First-principles data

r2SCAN on r2SCAN+rVV10 geometries gives a surface Ru atom (bonded to 9 Ru, and to 2 C and Pt of the adsorbate; 0.2 Å above the adsorbate-free surface's top heavy atom) beside intact adsorbed Pt(MeCp)Me3 on bare Ru(0001) (coverage 0.99 per nm²) (remark: partly dissociated, with a bond stretched by over 18%; at best metastable, as a reacted form is lower) a Bader charge on Ru in the ground state of 0.12 e and a Bader charge on core-ionised Ru, counting the hole's positive charge of -0.17 e.